compound, system, theory, remark, result
a-HfO2 (6.7 OH/nm²), "C atom (bonded to 2 N, and to Hf of the surface) of intact adsorbed 1,3-dimethylimidazol-2-ylidene, adsorbed at a surface density of 0.84 × 10¹⁴ per cm²", r2SCAN ΔSCF on r2SCAN+rVV10 geometries, "its lab check passed, but had no case like this; one small patch, and a learned potential made the glass", "E_B(C 1s) (adsorbate-free surface E_vac = 0, calibrated to one experimental line) 290.24 eV"
bare Ru(0001), "C atom (in CH3; bonded to 3 H, and to 3 Ru of the surface) of reacted Hf(MeCp)2Me(OMe) (split into C13H17HfO (on Ru) and CH3 (on Ru)), coverage 0.63 per nm²", RPBE ΔSCF on r2SCAN+rVV10 geometries, "its lab check passed, but had no case like this; other products may be lower", "E_B(C 1s) (E_F = 0, calibrated to one experimental line) 284.31 eV"
(101) surface of α-cristobalite SiO2 with a single-silanol density of 4.9 nm⁻², "C atom (in a molecule with no bond to the surface; bonded to H and 2 C) of intact adsorbed 2,2,6,6-tetramethyl-3,5-heptanedione (enol), adsorbed at a surface density of 0.61 × 10¹⁴ per cm²", r2SCAN ΔSCF on r2SCAN+rVV10 geometries, "its lab check passed, but had no case like this", "E_B(C 1s) (adsorbate-free surface E_vac = 0, calibrated to one experimental line) 290.20 eV"
"Si(100)-(2×1), with one OH and one H on each dimer, and every OH on the same side of the row", "C atom (in a molecule with no bond to the surface; bonded to 2 H, O and C) of intact adsorbed EtOH, coverage 0.85 per nm²", HSE06 ΔSCF on r2SCAN+rVV10 geometries, -, "E_B(C 1s) (adsorbate-free surface E_vac = 0, calibrated to one experimental line) 290.91 eV"
clean α-Al2O3(0001), "C atom (in C3H8N; bonded to 2 H, N and C) of the adsorbed product of the step Hf(NEtMe)4 → Hf(NEtMe)3* + NEtMe*, adsorbed at a surface density of 0.73 × 10¹⁴ per cm²", PBEsol ΔSCF on r2SCAN+rVV10 geometries, "its lab check passed, but had no case like this; the product may have lower forms", "E_B(C 1s) (adsorbate-free surface E_vac = 0, calibrated to one experimental line) 289.58 eV"
bare Cu(111) surface, "C atom (bonded to 2 H and 2 C; one of 2 alike) of intact adsorbed tricarbonyl(1,3-cyclohexadiene)ruthenium, adsorbed at a surface density of 1.14 × 10¹⁴ per cm²", PBEsol ΔSCF on r2SCAN+rVV10 geometries, "its lab check passed, but had no case like this; at best metastable, as a reacted form is lower; the hole is probably overscreened in this small cell; a charge-transfer final state, so the main line may lie higher", "E_B(C 1s) (E_F = 0, calibrated to one experimental line) 285.29 eV"
bare Mo(110) surface, "C atom (bonded to 3 H and Ga, and to Mo of the surface; one of 3 alike) of intact adsorbed GaMe3, adsorbed at a surface density of 0.89 × 10¹⁴ per cm²", r2SCAN ΔSCF on r2SCAN+rVV10 geometries, "its lab check passed, but had no case like this; at best metastable, as a reacted form is lower", "E_B(C 1s) (E_F = 0, calibrated to one experimental line) 283.57 eV"
bare NiAl(110) surface, "C atom (bonded to 3 H and N; C-N 1.44 Å) of intact adsorbed Al(NMe2)3, adsorbed at a surface density of 1.08 × 10¹⁴ per cm²", PBEsol ΔSCF on r2SCAN+rVV10 geometries, "its lab check passed, but had no case like this; the hole is probably overscreened in this small cell", "E_B(C 1s) (E_F = 0, calibrated to one experimental line) 285.01 eV"